When indium mononitride is calculated with DFT-PBE, the cell parameter a is 3.582 angstrom and the lattice parameter c is 5.792 angstrom. Experiment gives it a = 3.545, c = 5.703 Å (wurtzite, polycrystal, c-axis oriented). We ran PET-OMat-S (machine-learned potential) on Be2YN2Br (space group P-6m2, No. 187) and found that its mean atomic volume is 12.5 Å3/atom. We ran DFT-HSE06 on the (100) surface of LaSi2TaO8 (space group I-4m2) (10.3 Å film) and found that its ionization potential (IP) is 8.07 eV. When the potassium yttrium tetrafluoride(11-20) surface (space group R-3m, No. 166) (film thickness 6.0 Å) is calculated with DFT (LDA), the electron affinity (EA) is 2.28 eV. We ran DFT-r2SCAN on a substitutional bismuth impurity at the germanium site (Bi_{Ge}) (site 5 of 5) in ordered Si0.5Ge2.5N4 (space group Pm, No. 6) (1 of 10 replaced) and found that its cell parameter a is 8.073 angstrom, its b is 3.100 angstrom, its lattice parameter c is 8.102 angstrom, its mean dopant–neighbour distance over the 4 closest atoms is 2.137 angstrom and its ΔV_atom/V_atom is 4.886 %. We ran DFT-PBEsol on a neutral O interstitial in Zn4SnSiO8 (space group I-4) (28-atom cell) and found that its max. displacement of host atoms is 0.462 angstrom. When a substitutional nickel impurity at the platinum site (Ni_{Pt}) in Mo6IrPt (space group Pm-3, No. 200) (1 of 4 replaced) is calculated with DFT-PBE, the ΔE_sub is 0.45 eV. When the gallium monophosphide(110) surface (film thickness 7.7 Å) is calculated with HSE06@PBE, the calculated electronic band gap is 1.86 eV. In experiments on bulk GaP (zincblende, F-43m), the band gap is 2.25 eV (indirect). When Sb substituting for Ge in WMoGeSi3 (space group P4mm) (1 in 4) is calculated with DFT-PBEsol, the near-Fermi-level density of states (DOS, window half-width ≈ 0.4 eV) is 0.179 states/eV per atom. We ran DFT-PBEsol on AgCuBr2 (space group R3m, No. 160) (remark: doubtful: it includes the strain energy of another functional's geometry) and found that its enthalpy of formation is -0.32 eV/atom. When a substitutional chlorine impurity at the fluorine site (Cl_{F}) in wurtzite lithium fluoride (1 of 18 replaced) is calculated with DFT-r2SCAN, the cell parameter a is 3.119 angstrom, the lattice parameter c is 4.848 angstrom, the mean dopant–neighbour distance over the 4 closest atoms is 2.246 angstrom and the ΔV_atom/V_atom is 4.390 %. When a substitutional antimony impurity at the tellurium site (Sb_{Te}) in ordered MgS0.75Te0.25 (space group P3m1, No. 156) (1 of 4 replaced) is calculated with DFT-PBEsol (remark: doubtful: the moment doesn't fit the electron count, so bands are partly filled on this k-mesh), the total magnetic moment per cell is 0.558 μ_B and the largest on-site spin moment is 0.142 μ_B. We ran PBE+D3 on a neutral Te-on-Ga antisite in a sheet of GaTe (36-atom cell, Te-rich) (remark: doubtful: it includes the strain energy of another functional's geometry) and found that its defect formation energy is 1.74 eV. We ran PW91 on a two-dimensional structure of MnBi2Se2Te2 (space group R-3m, No. 166) (number of layers: 2) and found that its electron affinity (EA) is 4.35 eV. When a substitutional barium impurity at the yttrium site (Ba_{Y}) in Y2NP (space group R-3m, No. 166) (1 of 14 replaced) is calculated with PET-OMAD-S (machine-learned potential), the ΔE_sub is 3.31 eV. When the beta-gallia(100) surface (space group C2/m, No. 12) (film thickness 12.1 Å) is calculated with DFT-PBE, the surface energy is 0.46 J/m2. We ran DFT-PBEsol on ordered Zr0.5Ti0.5C (space group Pmmn, No. 59) and found that its near-Fermi-level density of states (DOS, window half-width ≈ 0.2 eV) is 0.144 states/eV per atom. When the InGaAlP3(010) surface (space group Cm, No. 8) (film thickness 5.9 Å) is calculated with SevenNet-0+D3(BJ) (machine-learned potential), the surface energy is 0.95 J/m2. We ran DFT-r2SCAN on ordered Co2Hf0.5Zr0.5SiGe (space group Amm2, No. 38) (remark: doubtful: it includes the strain energy of another functional's geometry) and found that its mixing energy relative to Co4HfZrSi4 and Co4HfZrGe4 in the Cmmm structure is 1.099 meV/atom. We ran DFT-PBE on a two-dimensional structure of Mn2P2As3Cl3 (space group P31m, No. 157) (number of layers: 2) and found that its near-Fermi-level density of states (DOS, window half-width ≈ 0.2 eV) is 0.229 states/eV per atom, its spin polarization around the Fermi energy is 0.70 % and its largest on-site spin moment is 3.944 μ_B. When the copper chromium disulfide(11-20) surface (space group R3m, No. 160) (film thickness 5.2 Å) is calculated with DFT-PBE, the largest on-site spin moment is 3.253 μ_B. We ran DFT (LDA) on a two-dimensional structure of TlInAl2Br8 (space group P-1, No. 2) (1 layer thick) and found that its calculated electronic band gap is 2.28 eV. When the γ-tellurium(IV) oxide(010) surface (film thickness 10.2 Å) is calculated with HSE03, the ionization potential (IP) is 6.52 eV. We ran DFT-r2SCAN on the SrMn2As2(11-20) surface (space group P-3m1, No. 164) (film thickness 5.9 Å) (remark: not the ground state) and found that its magnetization M is 1.47 Bohr magnetons per atom.